Within RPBE, AlAs (aluminum arsenide) in F-43m (under a constant hydrostatic tension of 2 GPa, in shear on (111) along [11-2], other stresses relaxed, stress and strain counted from the hydrostatic state) is found to have a true shear stress (at 21% shear strain) of 4.73 GPa, a true shear stress (at 24.5% shear strain) of 5.16 GPa, a true shear stress (at 28% shear strain) of 5.51 GPa, a true shear stress (at 31.5% shear strain) of 5.79 GPa, a true shear stress (at 35% shear strain) of 5.95 GPa and a true shear stress (at 38.5% shear strain) of 6.00 GPa. Within r2SCAN meta-GGA, an ordered alloy with N on 1 of 16 Si sites in Si in Fd-3m (neutral Si15N cell of symmetry R3m, in shear on (111) along [11-2], other stresses relaxed) (remark: the cell distorts with no load, and only one orientation of that was followed) is found to have a true shear stress (at 1.4% shear strain) of 0.66 GPa, a true shear stress (at 3.5% shear strain) of 1.58 GPa, a true shear stress (at 7% shear strain) of 2.96 GPa, a true shear stress (at 10.5% shear strain) of 4.10 GPa, a true shear stress (at 12.2% shear strain) of 4.58 GPa and a true shear stress (at 14% shear strain) of 4.99 GPa.